| formula | symmetry | theory | electron effective mass [m₀] |
|---|---|---|---|
| trigonal CsF$_6$RbSe | P3m1 | r²SCAN | 2.00 |
| rhombohedral Cl$_6$Na$_2$RbY | R3 | r2SCAN+rVV10 | 11.00 |
| Li5AgCl6 | C2/m | r²SCAN | 0.61 |
| tetragonal AlBLi$_2$S$_4$ | I$\bar{4}$ | r²SCAN | 0.45 |
| monoclinic CaCl$_4$Mn | P2/m | r2SCAN+U+rVV10 | 2.10 |
| Pb2TmSbO6 | R-3 | r²SCAN | 0.42 |
| monoclinic CsFO$_3$Se | P2$_1$/c | r²SCAN | 0.74 |
| triclinic Cl$_8$NW$_2$ | P$\bar{1}$ | r2SCAN+U+rVV10 | 5.60 |
| orthorhombic K$_2$PtSSe | Imm2 | r2SCAN+rVV10 | 0.63 |
| orthorhombic Li$_2$MnO$_4$Si | Pmn2$_1$ | r2SCAN+U | 0.51 |
| orthorhombic AgBaLuSe$_3$ | Cmcm | r2SCAN+rVV10 | 0.61 |
| orthorhombic NO$_4$Y | Pcca | r2SCAN+rVV10 | 13.00 |
| monoclinic C$_{10}$H$_{10}$Cl$_4$MnN$_2$ | C2/c | r2SCAN+rVV10 | 11.00 |
| K2SrAsS4 | P1 | r2SCAN+rVV10 | 1.60 |
| KLi2SnF8 | P-1 | r²SCAN | 8.00 |
| monoclinic O$_6$Se$_2$Te | P2$_1$/c | r²SCAN | 0.43 |